First-principles data

low-cristobalite SiO2(101) (single-silanol coverage: 4.9 nm⁻²), band of the torsion of NH2 bonded to Hf (mixed with the motion of the slab's own bonds; one mode per cell) at the reacting site after the step O-HfCl3* + NH3 → O-HfCl2(NH2)* + HCl (earlier: HfCl4 binds at O-H and loses Cl as HCl), 1.6 nm² surface cell by GGA-PBEsol (remark: such values missed their lab check in r2SCAN+rVV10; the product may have lower forms; less sure, as it couples to atoms that were held) => harmonic wavenumber 417 cm-1
bare Ru(0001), band of the skeletal bend at B bonded to two F and Ru (mixed with the skeletal bend at Ru bonded to B and 9 Ru; the lower in wavenumber of 2 such; one mode per cell) at the reacting site before the step F* + BF2* → BF3 (earlier: BF3 dissociates at its bond to F), 1.0 nm² cell by rev-vdW-DF2 (remark: such values missed their lab check in r2SCAN+rVV10) => harmonic wavenumber 409 cm-1
otherwise hydrogen-terminated Ge(110) surface, band of the antisymmetric deformation of GeH3 bonded to Ge (2 modes per cell) at the reacting site before the step GeH3* → GeH* + H2(g) (at two bonded surface atoms (Ge-GeH3 and Ge-H)), 1.4 nm² surface cell by GGA-PBEsol => harmonic wavenumber (intensity-weighted mean) 834 cm-1
hydroxylated wurtzite ZnO(0001) (5.6 bridging OH/nm²), band of the rock of CH3 bonded to Si (the highest in wavenumber of 3 such; 3 modes per cell) at the reacting site after the step O-H* + SiMe3(NMe2) → O-SiMe3* + HNMe2, 1.1 nm² surface cell by rev-vdW-DF2 (remark: such values missed their lab check in r2SCAN+rVV10; the slab has an unscreened polarization field; the product may have lower forms) => harmonic wavenumber (intensity-weighted mean) 817 cm-1
hydroxylated bixbyite Y2O3(111), with 3.1 bridging OH per nm², band of the bend of OH bonded to three Y (the higher in wavenumber of 2 such; 6 modes per cell), 1.9 nm² cell by rev-vdW-DF2 (remark: such values missed their lab check in r2SCAN+rVV10) => harmonic wavenumber (intensity-weighted mean) 564 cm-1
2×1-reconstructed (100) face of silicon with each row consisting of identically oriented NH2–Si–Si–H dimers, band of the Si-N stretch of NH2 bonded to Si (mixed with the motion of the slab's own bonds; one mode per cell) at the reacting site after the step N-H* + MoO2Cl2 → N-MoO2Cl* + HCl, 1.2 nm² surface cell by GGA-PBEsol (remark: the product may have lower forms) => harmonic wavenumber 755 cm-1
gaseous SiBrI2⁻, singlet, anion of: bromodiiodosilyl radical by ωB97X-D3(BJ) => harmonic wavenumber (mode 1 of 6 in ascending order) 70 cm-1, harmonic wavenumber (mode 2 of 6 in ascending order) 79 cm-1, harmonic wavenumber (mode 3 of 6 in ascending order) 108 cm-1, harmonic wavenumber (mode 4 of 6 in ascending order) 301 cm-1, harmonic wavenumber (mode 5 of 6 in ascending order) 311 cm-1, harmonic wavenumber (mode 6 of 6 in ascending order) 349 cm-1
(0001) surface of β-Si3N4 bearing 6.0 NH2 and 6.0 NH per square nanometer, band of the rock of NH2 bonded to Si (one mode per cell) at the reacting site after the step N-H* + SiMe2(NMe2)2 → N-SiMe2(NMe2)* + HNMe2, 1.5 nm² surface cell by GGA-PBEsol (remark: such values missed their lab check in r2SCAN+rVV10; the product may have lower forms) => harmonic wavenumber 878 cm-1
GaN, pair made of a H interstitial defect and substitutional Al on the Ga site (H_{i}–Al_{Ga}), charge -1, Cs symmetry, local vibrational mode: the 2nd highest of 6 by HSE06 at r²SCAN's lattice => harmonic wavenumber 1483 cm-1
gaseous WSF, name: fluorosulfidotungsten by ωB97X-D3(BJ) => harmonic wavenumber (mode 1 of 3 in ascending order) 100 cm-1, harmonic wavenumber (mode 2 of 3 in ascending order) 580 cm-1, harmonic wavenumber (mode 3 of 3 in ascending order) 642 cm-1
HfSiO4 [I41/amd], pair made of a H interstitial defect and an O vacancy defect (H_{i}–v_{O}), charge +1, Cs symmetry, local vibrational mode: the highest of 2, mainly a stretch of Si-H by HSE06 at r²SCAN's lattice (remark: the H fills the vacancy; rough, as the stretch pulls hard on its neighbours) => harmonic wavenumber 2050 cm-1
alpha-Al2O3 [R-3c], pair made of an O vacancy defect and substitutional N on the O site (v_{O}–N_{O}), charge +1, C1 symmetry, local vibrational mode: the only one by HSE06 at r²SCAN's lattice (remark: its lab check passed, but had no case like this) => harmonic wavenumber 933 cm-1
2H-WSe2, pair made of a W vacancy defect and substitutional O on the Se site (v_{W}–O_{Se}), 2H polytype, at the measured lattice, charge 0, Cs symmetry, local vibrational mode: the 3rd highest of 4 by HSE (remark: the ground state's spin is unsure; may lie within the host's longitudinal optical band) => harmonic wavenumber 330 cm-1
monoclinic HfO2 [P21/c], pair made of substitutional Mg on the Hf site and substitutional C on the O site (Mg_{Hf}–C_{O}), charge +1, at a 3-fold site of O, C1 symmetry, local vibrational mode: the only one by r²SCAN (remark: its lab check passed, but had no case like this) => harmonic wavenumber 1008 cm-1, harmonic wavenumber (¹³C in place of ¹²C at the defect's C) 984 cm-1
gaseous GeF(OH), name: fluoro(hydroxo)germanium by ωB97X-D3(BJ) => harmonic wavenumber (mode 1 of 6 in ascending order) 259 cm-1, harmonic wavenumber (mode 2 of 6 in ascending order) 501 cm-1, harmonic wavenumber (mode 3 of 6 in ascending order) 644 cm-1, harmonic wavenumber (mode 4 of 6 in ascending order) 726 cm-1, harmonic wavenumber (mode 5 of 6 in ascending order) 824 cm-1, harmonic wavenumber (mode 6 of 6 in ascending order) 3854 cm-1
(NH2 + H)/AlN(10-10) at full coverage (one NH2 atop each surface Al, one H atop each surface N), band of the Al-N stretch of NH2 bonded to Al and Hf (one mode per cell) at the reacting site after the step N-H* + Hf(NEtMe)4 → N-Hf(NEtMe)3* + HNEtMe, 0.9 nm² surface cell by GGA-PBEsol (remark: the product may have lower forms) => harmonic wavenumber 654 cm-1